Within r2SCAN meta-GGA, In on Al's site in RuAl in Pm-3m is found to have a Bader charge on In of 0.53 e, a local magnetic moment on In of 0 Bohr magnetons, a nearest In–Ru separation of 2.65 Å and a nearest In–Al separation of 3.00 Å.
Within r2SCAN+rVV10, a single In atom on unsupported pristine monolayer hexagonal BN at 2% equibiaxial tensile strain (relaxed adsorption geometry) is found to have a Bader charge of In of 0.07 e, a Hirshfeld spin population of In, N↑ − N↓ of 0.79 Bohr magnetons, a total spin magnetic moment of 1 Bohr magnetons, a minimum In–N separation of 2.96 Å and a minimum In–B separation of 3.24 Å.
Within r2SCAN on r2SCAN+rVV10 geometries, a surface In atom (bonded to 5 O, and to O of the adsorbate; 0.9 Å below the adsorbate-free surface's top heavy atom) beside intact adsorbed iPrOH on bare bixbyite In2O3(111) (coverage 0.56 per nm²) is found to have a ground-state Bader charge of In of 1.92 e and a Bader atomic charge q(In) in the core-hole final state, hole charge counted of 2.35 e.
In interstitial migration in tantalum monocarbide in Fm$\bar{3}$m was studied in r2SCAN meta-GGA, where its Bader charge of In in the lowest-energy configuration equals -0.26 e, its μ(In) in the lowest-energy state equals 0 Bohr magnetons, its relaxation volume in the lowest-energy state equals 28.1 Å^3, its nearest indium-carbon separation in the lowest-energy state equals 2.08 Å and its nearest indium-tantalum separation in the lowest-energy state equals 2.53 Å.
Within r2SCAN meta-GGA, the complex formed by an O-for-P substitution and a P-on-In antisite in indium(III) phosphide (charge +1, atom: In with 1 O at 2.17 Å and 3 P at 2.55 to 2.58 Å, 2.2 Å from the defect) is found to have a ground-state Bader charge of In of 1.02 e and a defect-induced change in the Bader charge on indium of 0.20 e.
A surface In atom (bonded to 3 As, and to Cl of the adsorbate; 0.3 Å below the adsorbate-free surface's top heavy atom) beside reacted HCl (split into Cl (on In) and H (on As)) on bare (110) face of In$_{0.5}$Ga$_{0.5}$As (adsorbate coverage of 0.69 per nm²) was studied in r2SCAN on r2SCAN+rVV10 geometries (remark: the alloy is an ordered stand-in; other products may be lower), where its ground-state Bader charge of In equals 0.97 e and its Bader atomic charge q(In) in the core-hole final state, hole charge counted equals 1.09 e.
Within r2SCAN meta-GGA, an extra In atom in amorphous W39Si23N38 (relaxed from the largest voids, mean over sites) (remark: a learned potential made the glass) is found to have a Q$_B$(In) at the TS of the lowest-E$_a$ hop of 0.77 e, a V$_{Bader}$(In) at the lowest-barrier saddle point of 16.6 Å^3, an In magmom at the transition state of the easiest hop of 0 Bohr magnetons and a nearest-neighbor distance of In at the saddle point of the lowest-barrier hop of 2.15 Å.